Calculated properties

formula	symmetry	functional	bulk modulus [GPa]
In4PAs2Sb	Pmm2	DFT-PBEsol	54
VInBa$_2$O$_6$	P4/mmm, tetragonal	DFT-PBEsol	141
Ga$_2$AlAs$_2$Bi	I-4m2, tetragonal	PBE+D3	55
ordered Sn$_{0.25}$Si$_{0.75}$C	P3m1, trigonal	PET-OMat-S (machine-learned potential)	175